Simulation summary

Task: estimate the LC-ωPBE + transition-state theory with a kT/h prefactor result for a Si dangling bond (backed by three O) near the interface of SiO2 on Si(001) (model 3) (3.6 Å into the amorphous SiO2 from interface 2, total charge 0, reaction: Si• + HCl → Si-Cl + H) (remark: one path at one site in one model; the released atom ends up bonded, not free; not checked against measurements).
Answer: decadic logarithm of the forward rate constant in 1/s, corrected for zero-point energy, at 125 °C 7.0 and decadic logarithm of the forward rate constant in 1/s, corrected for zero-point energy, at 400 °C 9.7

Q: What does r2SCAN+rVV10 + transition-state theory with a kT/h prefactor give for an O vacancy near the interface of SiO2 on 4H-SiC(11-20) (0.0 Å into the amorphous SiO2 from interface 1, total charge 0, reaction: Si-Si + H2 → Si-H + H-Si) (remark: one path at one site in one model; may include a change elsewhere in the stack; the reactants have a lower arrangement; not checked against measurements)?
A: The decadic logarithm of the forward rate constant in 1/s, corrected for zero-point energy, at 125 °C is -10.0 and the decadic logarithm of the forward rate constant in 1/s, corrected for zero-point energy, at 400 °C is -0.4.

Q: What does r2SCAN + transition-state theory with a kT/h prefactor give for an O vacancy near the interface of amorphous HfO2 on amorphous InGa3Zn2O8 (2.0 Å into the amorphous HfO2 from interface 2, total charge +1, reaction: H in the O vacancy → the vacancy + H on a nearby anion) (remark: one path at one site in one model; may include a change elsewhere in the stack; not checked against measurements)?
A: The decadic logarithm of the forward rate constant in 1/s, corrected for zero-point energy, at 125 °C is -16.5 and the decadic logarithm of the forward rate constant in 1/s, corrected for zero-point energy, at 400 °C is -4.3.

Task: estimate the r2SCAN + transition-state theory with a kT/h prefactor result for non-defect O atom near the interface of a-InGaZnO4 with an a-SiO2 overlayer (4.2 Å into the amorphous InGaZnO4 from interface 1, total charge +1, reaction: O-H → H on another O, sought towards the channel's middle) (remark: one path at one site in one model; the reactants have a lower arrangement; not checked against measurements).
Answer: decadic logarithm of the forward rate constant in 1/s, corrected for zero-point energy, at 125 °C 10.6 and decadic logarithm of the forward rate constant in 1/s, corrected for zero-point energy, at 400 °C 11.8

Task: estimate the RPBE + transition-state theory with a kT/h prefactor result for near-interface regular Ga–O bond, a-HfO2 on a-InGaZn4O7 (2.1 Å into the amorphous InGaZn4O7 from interface 1, total charge 0, reaction: Ga-O + H2 → Ga-H + H-O) (remark: one path at one site in one model; not checked against measurements).
Answer: decadic logarithm of the forward rate constant in 1/s, corrected for zero-point energy, at 125 °C 10.9 and decadic logarithm of the forward rate constant in 1/s, corrected for zero-point energy, at 400 °C 12.0

Q: What does r2SCAN+rVV10 + transition-state theory with a kT/h prefactor give for a Ge dangling bond with three Ge back-bonds in the near-interface region of Ge(001) covered by GeO2 (0.9 Å into the Ge from interface 1, total charge 0, reaction: Ge-H + HF → Ge-F + H2) (remark: one path at one site in one model; not checked against measurements)?
A: The decadic logarithm of the forward rate constant in 1/s, corrected for zero-point energy, at 125 °C is -7.1, the decadic logarithm of the forward rate constant in 1/s, corrected for zero-point energy, at 400 °C is 1.3, the log10 of the backward rate constant in s⁻¹, including ZPE correction, at 125 °C is -4.9 and the log10 of the backward rate constant in s⁻¹, including ZPE correction, at 400 °C is 2.6.

Q: What does RPBE + transition-state theory with a kT/h prefactor give for a Si dangling bond (backed by two Si and one O) near the interface of Al2O3 on Si(001) (0.6 Å into the Si from interface 1, the upper (001) face of Si against Al2O3, total charge 0, reaction: Si-H + H′2 → Si-H′ + HH′) (remark: one path at one site in one model; the same calculation in HSE06 missed its lab check)?
A: The decadic logarithm of the forward rate constant in 1/s, corrected for zero-point energy, at 125 °C is -11.6, the decadic logarithm of the forward rate constant in 1/s, corrected for zero-point energy, at 400 °C is -1.4, the log10 of the backward rate constant in s⁻¹, including ZPE correction, at 125 °C is -11.6 and the log10 of the backward rate constant in s⁻¹, including ZPE correction, at 400 °C is -1.4.

Q: What does r2SCAN+rVV10 + transition-state theory with a kT/h prefactor give for an O vacancy near the interface of HfO2 on SiO2 on Si(001) (0.3 Å into the Si from interface 1, the upper (001) face of Si against SiO2, total charge 0, reaction: Si-Si + NH3 → Si-NH2 + H-Si) (remark: one path at one site in one model; not checked against measurements)?
A: The decadic logarithm of the forward rate constant in 1/s, corrected for zero-point energy, at 125 °C is -33.0, the decadic logarithm of the forward rate constant in 1/s, corrected for zero-point energy, at 400 °C is -14.0, the log10 of the backward rate constant in s⁻¹, including ZPE correction, at 125 °C is -3.2 and the log10 of the backward rate constant in s⁻¹, including ZPE correction, at 400 °C is 3.6.